DFT results

Compound, Symmetry, Method, Formation energy from the elements [eV atom⁻¹]
GeBiSbSe4, "I-4m2, tetragonal", vdW-DF-C09, -0.2